Crystal  System  Theory  Remark  ΔBE(In 3d) relative to the In mean in the defect-free film [eV]
amorphous In-Ga-Zn oxide (In:Ga:Zn = 3:2:1)  In atom (neighbours O at 2.08, 2.12, 2.12, 2.23 and 2.31 Å; nearest metal Ga at 3.03 Å; 2.24 Å from the defect) at an O vacancy (charge +2; the missing O was bonded to 1 In, 1 Ga and 1 Zn; nearest metals In at 2.2 Å, Ga at 2.5 Å, Zn at 2.7 Å, Zn at 2.7 Å and In at 3.5 Å)  LAK ΔSCF on r2SCAN geometries  not checked against measurements; a learned potential made the glass; without the cell's charged background, about 0.2 eV higher per unit of positive charge  0.72
a-In-Zn-O (cation ratio In:Zn = 5:1)  In atom (neighbours O at 2.18, 2.20, 2.22, 2.26 and 2.32 Å; H at 1.78 Å; nearest metal In at 3.08 Å; 1.78 Å from the defect) at interstitial H (charge -1; as H on metal; nearest metals In at 1.8 Å, In at 2.3 Å, In at 2.5 Å, In at 3.1 Å and In at 3.1 Å)  r2SCAN ΔSCF  not checked against measurements; a learned potential made the glass; usually not the lowest form at this charge; includes a lasting rearrangement of the glass; without the cell's charged background, about 0.2 eV higher per unit of positive charge  0.07
amorphous In-Zn oxide (In:Zn = 1:3)  In atom (with a share of the trapped electrons; neighbours O at 2.12, 2.17, 2.19 and 2.29 Å; nearest metal In at 2.88 Å; 2.2 Å from the defect) at an O vacancy holding one H (charge -1; as H on metal; the missing O was bonded to 2 In and 1 Zn; nearest metals Zn at 1.9 Å, In at 2.1 Å, In at 2.2 Å, Zn at 2.6 Å and Zn at 2.9 Å)  HSE06 ΔSCF on r2SCAN geometries  not checked against measurements; a learned potential made the glass; it may ionize in a larger cell; metals trap two of the electrons, and in HSE06 such forms are almost never as stable as charge +1; without the cell's charged background, about 0.2 eV higher per unit of positive charge  -0.67
a-In-Ga-O (cation ratio In:Ga = 1:2)  In atom (neighbours O at 2.05, 2.11, 2.12, 2.19, 2.20 and 2.38 Å; nearest metal In at 3.07 Å), pristine structure from quench run 4  r2SCAN ΔSCF  not checked against measurements; a learned potential made the glass  -0.38